Calculated properties

With DFT-LDA, we obtain for AlRh₂NiC in P4/mmm, no. 123 a theoretical band gap of 0.00 eV. Calculations on HfSeH₂ in Pmn2₁, no. 31 (ε_[100] = +1%, uniaxial) with MVS yield a theoretical band gap of 0.55 eV. With r2SCAN meta-GGA, we obtain for Mo₂CP in P6₃/mmc, no. 194 a theoretical band gap of 0.00 eV. With MS2, we obtain for BeZn2CdSeTe3 in Pm a theoretical band gap of 1.10 eV. With HSE06 hybrid DFT, we obtain for SnGe₂SiO₈ in P-4, no. 81 a theoretical band gap of 5.24 eV. Calculations on SrAgPO₄ in Cmcm, no. 63 with HSE06 hybrid DFT yield a theoretical band gap of 3.74 eV. With DD-RSH-CAM+SOC, we obtain for MgCdZn₂Te₄ in P-42m, no. 111 a theoretical band gap of 2.25 eV. Calculations on Pd4Pt in Fmmm with HSE06 hybrid DFT yield a theoretical band gap of 0.00 eV. As measured, AgGaSiSe4 (orthorhombic) has a band gap of 2.63 eV. Calculations on AgGaSiSe₄ in I-4, no. 82 with HISS yield a theoretical band gap of 3.05 eV. With r2SCAN meta-GGA, we obtain for SrAg₂Ga in R-3m, no. 166 (ε_[1-100] = -1.6%, uniaxial) a theoretical band gap of 0.00 eV. With HSE06 hybrid DFT, we obtain for K₃Ag₃P₂ in R-3m, no. 166 a theoretical band gap of 1.84 eV. Calculations on KBa₂InBr₆ in R3, no. 146 with r2SCAN meta-GGA yield a theoretical band gap of 3.95 eV.